DFT results

rev-vdW-DF2//r2SCAN+rVV10 gives AlN(0001) with every outermost Al singly capped (OH:H₂O = 3:1), after adsorptive uptake of 2.0 HF nm⁻² (periodic surface cell, 1.00 nm² in area) (remark: a rebuilt layer, which a real surface needn't reach; the polar slab has an unscreened field; the starting surface has a lower form) a modification-induced vacuum level shift, measured against the potential deep inside the slab of 0.86 eV. r²SCAN predicts that a Fe–vacancy defect pair (FeGa–VN) in wurtzite GaN (net magnetization 5 μB (q = +1), 4 μB (q = 0)) (remark: such values missed their lab check) has a Franck–Condon relaxation energy in charge state +1 after a vertical transition from charge state 0 of 0.55 eV, a Huang–Rhys S of the final charge state +1 after a vertical transition at the geometry of charge state 0 of 17, an effective harmonic phonon energy of the q = +1 potential energy curve in the +1/0 configuration coordinate diagram of 27 meV, a Franck–Condon relaxation energy in charge state 0 after a vertical transition from charge state +1 of 0.51 eV, a Huang–Rhys S of the final charge state 0 after a vertical transition at the geometry of charge state +1 of 15 and an effective harmonic phonon energy of the q = 0 potential energy curve in the +1/0 configuration coordinate diagram of 26 meV. RPBE at r2SCAN's lattice gives Cl on Se's site next to Li on Zn's site in zinc-blende ZnSe (F-43m) (charge 0, C3v symmetry) a bond length r(Li–Cl) at the defect centre (64-site cell, one-point Brillouin-zone sampling) of 2.394 angstrom. ωB97X-D3(BJ) gives the product complex of the gas-phase ligand exchange Rh(acac)(cod) + Al(CH3)2Cl → Rh(cod)Cl + Al(acac)(CH3)2 (singlet; acac: acetylacetonate, cod: 1,5-cyclooctadiene) a ΔS(298 K, 1 bar) relative to separated reactants of -205.0 J/(mol K), a r(Rh–Al) for the extra bond linking the two reactants of 2.53 angstrom, a MBO(Rh–Al) for the additional bond between reactants 1 and 2 of 0.35, a r(Rh–C) for the extra bond linking the two reactants of 2.12 angstrom, a MBO(Rh–C) for the additional bond between reactants 1 and 2 of 0.74 and a net charge of the first reactant fragment from Hirshfeld population analysis of 0.18 e. B3LYP-D4/C-PCM gives the first transition state in the aqueous cleavage of the Si-Ge bond of SiF3-Ge(SiH3)3 (a cluster model of SiGe) by HF2⁻ (3 further explicit waters, etchant at 1 mol/L, associative path; at this point: Si-F forms) (remark: the vibrations don't confirm a saddle) a Si–Ge(leaving group) distance of 2.369 angstrom, an imaginary frequency magnitude of 15 cm-1, a length of the partially formed Si-F bond of 2.382 angstrom and an angle between the forming bond and the leaving-group bond of 79 deg. r2SCAN molecular dynamics gives the W primary knock-on atom (PKA) in S₂W (2H structure, 6-fold S coordination, 150 atoms per simulation cell, 0 K, r2SCAN+rVV10 lattice, initial velocity ≈3° from [0001] and 48° from one of the atom's outgoing bond vectors, along a line missing the S 4.7 Å ahead by 0.2 Å) (remark: not checked against measurements; not every stronger kick left damage) a threshold displacement energy for any permanent damage of 15.0 eV and a minimum recoil energy to create a vacancy–interstitial pair of either the recoiling atom or another atom of 15.0 eV. HSE06+D3(BJ) predicts that Mo_Si near the a-SiO₂/monolayer MoS₂ interface (site in the amorphous SiO₂ film, 5.3 Å off interface 2, CN = 4 (O)) (remark: one site in one model; this method missed its lab check) has an isotropic 95Mo hyperfine parameter at the most spin-polarized atom in charge state 0 of 105.0 MHz. r2SCAN+rVV10//rev-vdW-DF2 predicts that Rh(CH₂CHCH₂)(CO)₂ adsorbed on the Rh(211) surface precovered with 7.5 × 10^14 CO/cm² (slab area 1.07 × 10⁻¹⁴ cm² per cell) (remark: the same calculation in rev-vdW-DF2 missed its lab check on clean surfaces; the layer rearranges into a higher form than its reference, and a lower one may exist; the slab's lower magnetic state isn't used; it binds differently on the clean surface) has a change in E_ads with respect to the pristine surface (positive = less strongly bound) of 1.60 eV. r²SCAN predicts that Hf₀.₇₅Zr₀.₂₅O₂ (polar orthorhombic Pca2₁) doped with Ga on 12.5% of the cation sublattice and charge-balanced by vacancies on 3.12% of O sites (σ = 0, one Hf₂₁Zr₇Ga₄O₆₂ SQS supercell, coherent polarization reversal with polar/spacer layer exchange) (remark: not checked against measurements) has a polarization reversal barrier of 59.3 meV per formula unit, an energy of the polarization-reversed state with respect to the starting state, for a fixed dopant arrangement of 49.7 meV per formula unit and a c-axis spontaneous polarization, half the polarization change on switching of 37.9 μC/cm². r²SCAN gives an O atom (bonded to 2 In and 1 Ga; 2.47 Å from the defect) at an O vacancy (charge +2; the missing O was bonded to 2 In and 1 Ga; nearest metals Ga at 2.2 Å, In at 2.5 Å, Ga at 2.5 Å, In at 2.9 Å and In at 3.5 Å) in amorphous oxide of In and Ga in the atomic ratio 1:2 (remark: not checked against measurements; a learned potential made the glass; without the cell's charged background, about 0.2 eV higher per unit of positive charge; with the core hole its sign may differ) an initial-state ΔBE(O 1s) vs. the O mean in the defect-free film of -0.35 eV and an initial-state contribution to the O 1s binding energy shift, referenced to the same atom with no defect present of 0.54 eV. PBEsol ΔSCF on r2SCAN+rVV10 geometries predicts that an O atom (in C13H17O4Zr; bonded to 2 O) of the adsorbed product of the step O-Zr(MeCp)2(OMe)* + O3 → O-Zr(MeCp)(OMe)(MeCpO3)* (earlier: Zr(MeCp)2Me(OMe) binds at O-H and loses Me as CH4) on α-cristobalite SiO₂(101) slab with single (Q3) silanols at a coverage of 4.9 nm⁻² (at a coverage of 0.61/nm²) (remark: not checked against measurements; the product may have lower forms; less sure, as electrons probably drifted into a level that the hole pulls down) has an oxygen 1s core-level binding-energy shift relative to O bonded to 2 O in gaseous O₃ of -6.88 eV. HSE06-D3(BJ)//r2SCAN+rVV10 with a ωB97M-V cluster correction gives the reaction Si-H* + P(NMe2)3 → Si-P(NMe2)2* + HNMe2 (ligand exchange on a hydrogen-ended surface) on hydrogen-passivated Si(100)-2×1 surface with one H bonded to each dimer Si atom (simulation box cross-sectional area: 1.18 nm2) (remark: not checked against measurements) an activation energy from the adsorbed state of 1.45 eV, a saddle-point energy relative to the reactant asymptote of 0.88 eV and an overall energy barrier including desorption (largest rise from any state to a subsequent one) of 1.45 eV. LAK on r2SCAN geometries predicts that an O atom (bonded to 1 In, 1 Ga and 1 Zn; to 1 In and 2 Ga without the defect; 3.28 Å from the defect) at interstitial H (charge -1; as a hydroxyl; nearest metals Ga at 2.4 Å, Ga at 2.7 Å, Ga at 2.7 Å, Zn at 2.7 Å and Zn at 2.7 Å) in amorphous In-Ga-Zn oxide (In:Ga:Zn = 1:3:2) (remark: such values missed their lab check; a learned potential made the glass; metals trap two of the electrons, and in HSE06 such forms are almost never as stable as charge +1; includes a lasting rearrangement of the glass) has a ¹⁷O quadrupole coupling constant (C_Q) of 3.55 MHz. r²SCAN predicts that an In atom (bonded to 5 O; to 6 O without the defect; 2.48 Å from the defect) at an O vacancy (charge +2; the missing O was bonded to 1 In, 2 Ga and 1 Zn; nearest metals Zn at 2.2 Å, Ga at 2.3 Å, Ga at 2.4 Å, In at 2.5 Å and Zn at 3.4 Å) in amorphous In-Ga-Zn oxide (In:Ga:Zn = 3:1:2) (remark: not checked against measurements; a learned potential made the glass; without the cell's charged background, about 0.2 eV higher per unit of positive charge; with the core hole its sign may differ) has an initial-state ΔBE(In 1s) vs. the In mean in the defect-free film of 0.28 eV and an initial-state contribution to the In 1s binding energy shift, referenced to the same atom with no defect present of 0.17 eV. GGA-PBEsol gives the band of the antisymmetric C-H stretch of CH2 bonded to C and Zn (mixed with the antisymmetric C-H stretch of CH3 bonded to C; one mode per cell) at the reacting site after the step O-SiMe3* + ZnEt2 → O-ZnEt* + SiMe3Et (earlier: SiMe3(NMe2) binds at O-H and loses NMe2 as HNMe2) on OH-terminated α-Al₂O₃(0001) with 15.3 bridging OH nm⁻² (computational cell 1.4 nm² in area) (remark: not checked against measurements; another conformer than in r2SCAN+rVV10; the product may have lower forms; rough, from few k-points) an in-plane IR intensity per cell (x + y) of 60 km/mol. r2SCAN+rVV10//rev-vdW-DF2 predicts that AlH(CH3)2 adsorbed on Al-terminated θ-CuAl2(001) precovered with 2.2 Me-amd per nm² (1.83 nm² cell, Me-amd: N,N'-dimethylacetamidinate) (remark: the same calculation in rev-vdW-DF2 missed its lab check on clean surfaces; the layer has a lower arrangement that the search missed; the clean surface's cell may differ in width) has a change in E_ads with respect to the pristine surface (positive = less strongly bound) of -0.50 eV. HSE predicts that a Si vacancy decorated with 3 H atoms near the interface of HfO₂ on Si(001) (at a depth of 3.1 Å in Si, measured from interface 1 between its upper (001) face and HfO₂) (remark: one site in one model; includes a wider rearrangement of the stack; its rebonding leaves an atom further out short of a bond; not checked against measurements) has a binding energy (positive if bound) relative to 3 separate atoms of interstitial H 7.9 Å into the Si (Fermi level at the VBM of Si) of 2.95 eV and a binding energy (positive if bound) relative to 3 separate atoms of interstitial H 7.9 Å into the Si (Fermi level at mid-gap of Si) of 5.49 eV. HSE06 ΔSCF on r2SCAN+rVV10 geometries predicts that an F atom (bonded to 2 In of the surface) of reacted HF (split into F (on In) and H (on O)) on bare (111) surface of cubic bixbyite In₂O₃ (at a coverage of 0.56/nm²) (remark: not checked against measurements; other products may be lower) has a chemical shift ΔEb of the fluorine 1s binding energy relative to fluorine bonded to hydrogen in HF vapour of -5.70 eV. rev-vdW-DF2 predicts that B_ad on NiAl(100) (Al termination) (B coverage 1.5 atoms/nm², lowest-energy site) has a Δr_max (host atoms) of 0.20 angstrom and an energy penalty for host lattice deformation of 0.18 eV. HISS gives V_N + F near the SiO₂/GaN(1-100) interface (distance from interface 1 into the GaN: 0.5 Å) (remark: one site in one model; includes a wider rearrangement of the stack; not checked against measurements) a binding energy Eb referenced to an isolated F atom, positive for a bound state, with the defect charge unchanged at +2 of 4.58 eV and a binding energy Eb referenced to an isolated F atom, positive for a bound state, with the defect charge unchanged at +1 of 3.97 eV. HSE gives monoclinic (P21/c) ZrO2 with Y on 6.25% of the cation sites and W on 3.12% of the cation sites (stress-free, one quasi-random Zr29Y2WO64 cell) (remark: not checked against measurements) a pseudocubic lattice parameter, shortest axis of 5.162 angstrom, an intermediate edge length of the pseudocubic cell of 5.203 angstrom and a pseudocubic long-axis length of 5.338 angstrom. rev-vdW-DF2//r2SCAN+rVV10 predicts that pristine rutile GeO₂(110) after adsorption of 5.6 HCl/nm² (periodic surface cell, 1.07 nm² in area) (remark: sensitive to the slab's thickness) has a modification-induced vacuum level shift, measured against the potential deep inside the slab of 0.03 eV. PBEsol on r2SCAN geometries gives Pd_i in amorphous Hf₄₁Si₁₁N₄₈ (atom relaxed after insertion at the largest voids, unweighted mean over sites) (remark: the same calculation in r2SCAN missed its lab check; a learned potential made the glass; single hops understate the barrier to diffusion) an Em of the easiest single hop of 1.37 eV and a saddle-point solution energy of the lowest-barrier hop vs. bulk Pd of 0.76 eV. LDA on r2SCAN+rVV10 geometries gives a free-standing (001) film of 6 cation layers cut from antipolar orthorhombic (Pbca) ZrO2 (indexed on a 10.1 × 5.3 × 5.1 Å cell, bare, doped with 1 Al for Zr and 1 interstitial H per 53 Å² cell, dopants in the middle layers) (remark: not checked against measurements; includes a lasting rearrangement of the host; includes a rearrangement of a face) a dissolution energy of aluminium from α-alumina and H₂O, with monoclinic ZrO₂ as by-product of 0.908 eV per Al and an absolute change on doping in the vacuum-level difference between the two faces of 0.98 eV. HSE gives an H interstitial near where Si₃N₄ meets the (1-100) face of GaN (5.8 Å into the GaN from interface 2, bonded to 1 Ga + 1 N at charge +1, bonded to 3 Ga at charge -1) (remark: one site in one model; a metastable level; the H stays a proton, with its electrons on the stack's own atoms; this method missed its lab check; includes rebonding) a vertical trap level above EV of GaN, charge state -1 → 0 of 1.11 eV, a Franck-Condon relaxation energy in charge state 0 after the vertical transition from -1 of 0.95 eV and a ΔQ (0/-1) of 6.0 amu^½ Å. r2SCAN+rVV10 gives the etch step (*Ge)(*Si)GeF2 + HF(g) + H2O(g) → (*Ge)GeF3 + *SiH + H2O(g) (HF breaking the Ge-Si back bond, with H2O as the proton's relay; once the site has reacted with 1 HF) on (2×1) Si₀.₅Ge₀.₅(100) with one hydrogen atom chemisorbed on each atom of the surface dimers (the Ge whose 2.39 Å bond is severed, initially bonded to F (1.75, 1.77 Å), Si (2.39 Å) and Ge (2.43 Å), simulation cell of 1.22 nm²) (remark: one random arrangement of the alloy) a lower-bound value of the transition structure's imaginary frequency of 902 cm-1. r2SCAN+rVV10 gives the reaction O-H* + Ta(NMe2)5 → O-Ta(NMe2)4* + HNMe2 (first ligand exchange) on hydroxylated monoclinic ZrO₂(-111) with 2.3 terminal OH, 2.3 bridging OH and 2.3 H₂O per nm² (slab model with a 1.33 nm² lateral cell) (remark: not checked against measurements) a binding energy before reaction (negative if bound) of -0.97 eV, a reaction energy after desorption of the gaseous product, relative to the separated reactants of -0.64 eV, an energy of the separated products relative to the separated reactants, at the best site found of -1.57 eV, an E(adsorbed products) − E(separated reactants), before desorption of -1.37 eV and a desorption energy of the gaseous product of 0.73 eV. r²SCAN predicts that an O atom (bonded to 1 In and 2 Zn; 2.97 Å from the defect) at an O vacancy with one H 2.2 Å away (charge -1; as H on metal; the missing O was bonded to 1 In, 1 Ga and 1 Zn; the metals nearest to the vacant site are In at 1.6 Å, Ga at 1.7 Å, Zn at 2.5 Å, Zn at 2.7 Å and Ga at 3.7 Å) in amorphous InGaZnO4 (remark: such values missed their lab check; a learned potential made the glass; metals trap two of the electrons, and in HSE06 such forms are almost never as stable as charge +1; the sign means little, as η is near 1) has a ¹⁷O quadrupole coupling constant (C_Q) of 4.70 MHz and an electric field gradient asymmetry parameter of 0.91. PBE0-D3(BJ)/SMD//B3LYP-D4 predicts that the aqueous reaction of HCl with TiF₃-NH₂ (a model cluster for the oxidised surface of titanium nitride) that breaks the Ti–N bond (3 additional explicit water molecules, 1 M preassociated etchant, incoming ligand binds to the metal first) (remark: this method missed its lab check; includes the metal's uptake of water; the metal may hold too few waters) has a G(reactant complex) − G(separated reactants) at 25 °C of -97.3 kJ mol⁻¹, a relative Gibbs energy of TS1 (Ti-Cl bond forming and H transfer, 25 °C, separated reactants taken as zero) of -51.1 kJ mol⁻¹, a free energy at 25 °C of the intermediate with the bond unbroken and a new non-aqua ligand on the metal centre, relative to the isolated reactants of -100.2 kJ mol⁻¹, a ΔG of TS2 vs. separated reactants (Ti–N cleavage, 25 °C) of -38.7 kJ mol⁻¹ and a ΔG of the product complex vs. separated reactants (25 °C) of -116.2 kJ mol⁻¹. HSE predicts that P on Si's site near the interface of SiO2 on Si(001) (model 3) (7.7 Å into the Si from interface 1) (remark: one site in one model; shallow levels aren't counted) has a stable charge state at the Si VBM of 1 e and a stable charge state with the Fermi level at the conduction band minimum of Si of 0.00 e. optB88-vdW//rev-vdW-DF2 gives the reaction Si2Cl6* → 2 SiCl3* on Co/Si-terminated CoSi(100) precovered with 2.6 acac per nm² (1.56 nm² cell, acac: acetylacetonate) (remark: the same calculation in rev-vdW-DF2 missed its lab check on clean surfaces' barriers; a lower path, on which other bonds change too, may exist) an intrinsic activation energy of the surface step, from the adsorbed reactant of 2.19 eV and a transition-state energy relative to the gas-phase reactant of 1.44 eV. HISS gives a near-interface oxygen vacancy in the a-HfO₂/a-SiO₂ stack with 2 La substituted for 2 Hf next to the vacancy (1.2 Å from interface 1 on the amorphous HfO₂ side) (remark: one site in one model; a nearby site is lower; a lower state of another sort isn't counted; a lower structure may be missing; a hybrid's energy for a metal is a doubtful reference; not checked against measurements) a passivation reaction energy (negative if exothermic) exchanging atoms with double hcp La and hcp Hf (Fermi level at mid-gap of amorphous HfO2) of -0.97 eV.